DFT results

## InNbF₃ (Pm3̄m, No. 221)
RPA@r2SCAN results
formation energy per atom: -1.76 eV atom⁻¹

## CrS (P63/mmc)
DFT-LDA results
remark: not the ground state; doubtful: it relaxed to a cell whose proportions differ from the given one's by over 8%
formation energy per atom: -0.58 eV atom⁻¹
experiment: CrS (phase not stated): formation enthalpy = -155.64 kJ/mol (298 K)

## AlMg₃Pt₄ (I4/mmm, No. 139)
HSE06 hybrid DFT results
formation energy per atom: -1.06 eV atom⁻¹

## Ti₆CO₂ (P3̄1m, No. 162)
DFT (PBEsol) results
formation energy per atom: -1.52 eV atom⁻¹

## ordered Mg₀.₅Zn₁.₅SnO₃ (P4mm, No. 99)
r2SCAN+D3(BJ) results
formation energy per atom: -1.49 eV atom⁻¹

## Sc₂S₂Te (Immm, No. 71)
SevenNet-l3i5 (machine-learned potential) results
formation energy per atom: -1.68 eV atom⁻¹

## Be12Ti (I4/mmm)
DFT (PBEsol) results
formation energy per atom: -0.15 eV atom⁻¹

## Pb₃Cd₂ZnV (C2/m, No. 12)
DFT (PBEsol) results
remark: not the ground state
formation energy per atom: 0.37 eV atom⁻¹

## ordered YAs₀.₁₂₅P₀.₃₇₅Sb₀.₅ (I4/mmm, No. 139)
DFT-LDA results
remark: doubtful: it includes the strain energy of another functional's geometry
formation energy per atom: -1.33 eV atom⁻¹

## YCaNaF₆ (P3, No. 143)
DFT-LDA results
remark: doubtful: it includes the strain energy of another functional's geometry
formation energy per atom: -4.03 eV atom⁻¹

## Hf3N4 (Pnma)
HSE06 hybrid DFT results
formation energy per atom: -1.73 eV atom⁻¹

## FeNiF6 (R-3)
DFT (PBEsol) results
formation energy per atom: -1.81 eV atom⁻¹